Computed values

Within AM05, Ti4Nb4Mo4Co3Cu (P-43m) (remark: doubtful: it includes the strain energy of another functional's geometry) is found to have an energy of mixing from TiNbMoCo and TiNbMoCu in the F-43m structure of 10.01 meV/atom.